DFT results

reaction Rh(acac)3(g) + 69/4 O2(g) → Rh(s) + 15 CO2(g) + 21/2 H2O(g), acac: acetylacetonate
functional: ωB97M(2) with measured sublimation enthalpies
remark: the same calculation in ωB97M-V missed its lab check
reaction enthalpy at 298 K: -74.68 eV

the reaction WCl5(g) + 5/4 N2H4(g) → W(s) + 5/4 N2(g) + 5 HCl(g)
functional: ωB97M(2) with measured sublimation enthalpies
remark: the same calculation in ωB97M-V missed its lab check
reaction enthalpy at 298 K: -0.93 eV

reaction 2 MoOCl4(g) + 2 SiH4(g) → MoSi2(s) + MoO2Cl2(g) + 3 Cl2(g) + 4 H2(g)
functional: ωB97M(2) with measured sublimation enthalpies and rev-vdW-DF2's formation energy of the solid
remark: the same calculation in ωB97M-V missed its lab check
reaction enthalpy at 298 K: 3.60 eV

reaction Ni(acac)2(g) + 16 O3(g) → Ni(s) + 10 CO2(g) + 7 H2(g) + 16 O2(g), acac: acetylacetonate
functional: ωB97M(2) with measured sublimation enthalpies
remark: the same calculation in ωB97M-V missed its lab check
reaction enthalpy at 298 K: -61.70 eV

reaction Mo(PhMe)2(g) + 6 H2(g) → Mo(s) + 7 C2H4(g)
functional: ωB97M-V with measured sublimation enthalpies
remark: this method missed its lab check
reaction enthalpy at 298 K: 0.66 eV